DFT results

Calculations on a CsCl-type YRh(110) slab (4.8 Å slab) with PBE yield a vacuum work function of 3.37 eV.
With PBE, we obtain for a SiC(010) slab [Cm, monoclinic] (5.6 Å slab) a vacuum work function of 4.83 eV. In the lab, SiC (4H, P63mc) shows a work function of 4.5 eV.
Calculations on P at the Te position (site 1 of 6) in a sheet of BiSb3Te6 (sublattice concentration 1/12) with PBEsol (remark: doubtful) yield a vacuum work function of 5.11 eV.
With r2SCAN, we obtain for the (010) surface of NiSi [Pmmn] (6.5 Å film) a vacuum work function of 4.91 eV. Experiment gives NiSi (Pnma) a work function of 4.84 eV.
With PBEsol, we obtain for the (001) surface of Ni-Al compound NiAl2 [Immm, orthorhombic] (12.0 Å slab) a vacuum work function of 4.17 eV.
Calculations on the (110) surface of HfW2CrN2 [P4mm] (8.6 Å film) with PBEsol (remark: doubtful) yield a vacuum work function of 3.83 eV.
With SCAN, we obtain for the (11-20) surface of tantalum phosphide (TaP) [P-6m2, hexagonal] (9.9 Å slab) a vacuum work function of 4.16 eV.
Calculations on the (111) surface of fluorite-type PtAl2 [Fm-3m] (13.6 Å film) with PBEsol+SOC yield a vacuum work function of 4.26 eV.
With PBEsol, we obtain for a NaTl-type LiZn(111) slab [Fd-3m, cubic] (14.0 Å slab) a vacuum work function of 4.07 eV.
Calculations on a tetragonal rutile VO2(100) slab (11.3 Å slab) with PBEsol yield a vacuum work function of 5.72 eV. Experimentally, VO2 (P21/c) has a work function of 4.81 eV.
Calculations on the (10-11) surface of La-Al-Pb compound LaAl2Pb2 [P-3m1, trigonal] (10.9 Å slab) with LDA yield a vacuum work function of 4.09 eV.
Calculations on a CuAl2-type Ta2Ni(101) slab (7.7 Å slab) with PBE yield a vacuum work function of 4.29 eV.
Calculations on a fcc Ru(110) slab (6.7 Å slab) with PBE yield a vacuum work function of 4.44 eV. When Ru (hexagonal close packed, P63/mmc) is measured, the work function is 4.71 eV.
With PBE, we obtain for the (001) surface of W-Mo compound WMo2 [Fmmm, orthorhombic] (6.7 Å slab) a vacuum work function of 4.65 eV.
With PBE, we obtain for the (11-20) surface of AuCu2 [P-3m1] (7.0 Å film) a vacuum work function of 4.62 eV.
With r2SCAN, we obtain for the (10-10) surface of hafnium nitride (HfN) [P63/mmc, hexagonal] (8.2 Å slab) a vacuum work function of 3.94 eV. Experiment gives HfN (Fm-3m) a work function of 3.7 eV.